Simulation summary

compound & symmetry & system & theory & remark & result \\
\hline
silicon & No. 227 & interstitial Ag in the core of the full 60° dislocation, Burgers vector 1/2⟨110⟩, line along ⟨110⟩, glide plane (111), core structure: glide set, with a 5/7 ring and its core atoms paired along the line, one defect per 15.4 Å of line & r2SCAN & this method missed its lab check; the clean dislocation would itself be charged & binding energy to the dislocation (positive if they attract, charge +1) 1.43 eV \\
an O vacancy with added H near the interface of amorphous Hf0.5Zr0.5O2 on amorphous SiO2 & - & 1.2 Å into the amorphous Hf0.5Zr0.5O2 from interface 1 & TASK & one site in one model; shallow levels aren't counted; the passivant doesn't stay bonded at the defect; includes a wider rearrangement of the stack & stable charge with the Fermi level at the VBM of amorphous Hf0.5Zr0.5O2 3 e; stable charge with the Fermi level at the CBM of amorphous Hf0.5Zr0.5O2 1 e \\
HZO & No. 7 & W–vacancy defect pair (W$_\text{Hf}$–V$_\text{O}$), polar orthorhombic phase, Hf and Zr in alternate (001) planes, charge +1, spin 1/2, on the O site with 2 Hf and 2 Zr at a mean 2.19 Å, about C1 symmetry, nucleus: Hf with 7 O at 2.04 to 2.24 Å, 3.5 Å from the atom with the most spin & HSE06 & hardly checked against measurements for such a metal; the isotropic part lacks core polarization & isotropic ¹⁷⁷Hf hyperfine coupling a 16.0 MHz; axial ¹⁷⁷Hf hyperfine coupling b (A∥ = a + 2b) 0.74 MHz \\
Ge(100)-(2×1), with one SH and one H on each dimer, and every SH on the same side of the row & - & etch step (*Ge)2(*GeH)Ge(SH) + H2O(g) + H2O(g) → (*Ge)(*GeH)Ge(OH)(SH) + *GeH + H2O(g) (H2O breaking the Ge-Ge back bond, with a second H2O as the proton's relay), at a site where one Ge atom starts bonded to S at 2.26, Ge at 2.45, Ge at 2.46, Ge at 2.50 Å, 1.28 nm² cell & RPBE//r²SCAN+rVV10 & not checked against measurements; a better way to the gas may need less & desorption energy of the gaseous product 0.01 eV \\
amorphous In-Ga-O with In:Ga = 1:1 & - & In atom (with a share of the trapped electrons; neighbours O at 2.14, 2.18, 2.20 and 2.51 Å; nearest metal Ga at 2.67 Å; 1.65 Å from the defect) at an O vacancy (charge 0; the missing O was bonded to 1 In and 2 Ga; nearest metals Ga at 1.5 Å, In at 1.6 Å, Ga at 2.6 Å, Ga at 3.3 Å and In at 3.4 Å) & LAK on r²SCAN geometries & such values missed their lab check, which had only other elements; a learned potential made the glass & quadrupole coupling C_Q of ¹¹⁵In -292 MHz; field-gradient asymmetry η 0.83 \\
Aurivillius-phase SrBi2Ta2O9 & Cmc21 & Cr on Ta's site & HSE06 & - & distance from the Cr atom to its nearest neighbour, O (charge -2) 1.97 Å; displacement of the Cr atom from the lattice site (charge -2) 0.08 Å \\
HfSiO4 & I41/amd & F on O's site next to La on Hf's site, charge 0, Cs symmetry & RPBE at r²SCAN's lattice & - & bond length F-Si (at the defect) 1.651 Å \\
m-ZrO$_{2}$(001) surface hydroxylated with 7.5 bridge-bonded OH per nm² & - & reaction O-H* + AlCl3 → O-AlCl2* + HCl (first ligand exchange), lateral cell area of 1.07 nm² & rev-vdW-DF2//r²SCAN+rVV10 & not checked against measurements & adsorption energy before reaction (negative if bound) -2.41 eV; reaction energy (from the separated reactants to the separated products) -1.71 eV; reaction energy (from the separated reactants to the separated products, at the best site found) -2.15 eV; reaction energy (from the separated reactants to the adsorbed products, before desorption) -2.18 eV; desorption energy of the gaseous product 0.46 eV \\
gas-phase ligand exchange Nb((CH3)3CN)(N(CH3)2)3 + Si2H6 → NbH((CH3)3CN)(N(CH3)2)2 + CH3N(CH3)SiH2SiH3 & - & - & PBE0-D3(BJ) on a saddle from the learned potential OrbMol-v2 & not checked against measurements; DFT didn't confirm this saddle & transition-state electronic energy relative to the separated reactants (singlet path) 4.0 kJ/mol \\
amorphous In-Ga-Zn oxide (In:Ga:Zn = 1:1:2) & - & Ga atom (bonded to 4 O; 3.18 Å from the defect) at an O vacancy holding one H (charge -1; as H on metal; the missing O was bonded to 1 In, 1 Ga and 1 Zn; nearest metals Ga at 1.7 Å, In at 2.2 Å, Zn at 2.4 Å, Zn at 3.1 Å and Zn at 3.2 Å) & LAK on r²SCAN geometries & such values missed their lab check; a learned potential made the glass; it may ionize in a larger cell; metals trap two of the electrons, and in HSE06 such forms are almost never as stable as charge +1 & quadrupole coupling C_Q of ⁷¹Ga -15.0 MHz \\
gaseous Sb(CF3)2 & - & name: bis(trifluoromethyl)antimony & binary-encounter-Bethe (BEB) theory on G0W0 levels//ωB97X-D3(BJ) & not checked against measurements & electron energy at the peak of the ionization cross section 102 eV \\
amorphous 1:1:4 indium-gallium-zinc oxide & - & O atom (bonded to 2 In and 2 Zn; 3.40 Å from the defect) at an O vacancy holding two H (charge +2; as one H on metal and a hydroxyl; the missing O was bonded to 1 In, 1 Ga and 2 Zn; nearest metals Ga at 1.9 Å, Zn at 2.0 Å, In at 2.6 Å, Ga at 3.3 Å and Zn at 3.5 Å) & r2SCAN & not checked against measurements; a learned potential made the glass; the structure isn't a minimum in HSE06; without the cell's charged background, about 0.2 eV higher per unit of positive charge; with the core hole its sign may differ & initial-state O 1s binding-energy shift (relative to its element's mean in the defect-free film) 0.18 eV; initial-state O 1s binding-energy shift (relative to the same atom without the defect) 0.16 eV \\